Computed values

We ran ωB97X-D3(BJ) on the reactant complex of the gas-phase ligand exchange Ru(CH3)Cp(CO)2 + AlCl3 → Ru(CH3)Cl(CO)2 + AlCpCl2 (singlet) and found that its d(Ru–C) for the bond broken by the reaction is 2.24 Å, its Mayer bond order of the Ru–C bond broken in the reaction is 1.88, its d(Al–Cl) for the bond broken by the reaction is 2.11 Å, its Mayer bond order of the Al–Cl bond broken in the reaction is 1.14, its separation of the ruthenium and chlorine atoms between which the reaction forms a bond is 4.38 Å and its Mayer bond order of the Ru–Cl bond formed in the reaction is 0.00.

When the product complex of the gas-phase ligand exchange Ru(CH2CHCH2)2(cod) + SiH2Cl2 → Ru(CH2CHCH2)(cod)Cl + SiH2ClCH2CHCH2 (singlet; cod: 1,5-cyclooctadiene) is calculated with ωB97X-D3(BJ), the d(Ru–C) for the bond broken by the reaction is 2.35 Å, the Mayer bond order of the Ru–C bond broken in the reaction is 0.89, the d(Si–Cl) for the bond broken by the reaction is 4.76 Å, the Mayer bond order of the Si–Cl bond broken in the reaction is 0.00, the separation of the ruthenium and chlorine atoms between which the reaction forms a bond is 2.43 Å and the Mayer bond order of the Ru–Cl bond formed in the reaction is 0.82.

When an intermediate of the gas-phase reaction Ru(C2H5)Cp(CO)2 + C6H5OH → Ru(OC6H5)Cp(CO)2 + C2H6 (singlet, whose only reacting bonds are the old Ru-C and the new H-C, off the path; second reactant: a molecular model of a phenolic hydroxyl; surface modeled: an oxidised carbon mask, or a resist) is calculated with ωB97X-D3(BJ), the d(Ru–C) for the bond broken by the reaction is 2.57 Å, the Mayer bond order of the Ru–C bond broken in the reaction is 0.35, the d(H–O) for the bond broken by the reaction is 2.27 Å, the Mayer bond order of the H–O bond broken in the reaction is 0.09, the separation of the ruthenium and oxygen atoms between which the reaction forms a bond is 3.68 Å and the Mayer bond order of the Ru–O bond formed in the reaction is 0.00.